DFT results

According to HSE06, BaLa2O4 in Cmce has a theoretical E_g of 3.76 eV.
At the HSE06+D3 level, AlS in P63/mmc shows a theoretical E_g of 2.00 eV.